According to PBEsol, the CsCl-type RuAl(110) / 4 atomic planes of rock-salt TiN(001) / CsCl-type RuAl(110) junction (written from the bottom layer up, lattice-matched with 7:10:7 surface cells, strains up to 0.9%, close-packed rows misoriented by 9° at the lower interface and 9° at the upper) (remark: the same calculation in r2SCAN missed its lab check; an idealized interface; a lower structure may exist) has a lower-interface work of adhesion, RuAl/TiN of 2.25 J/m2.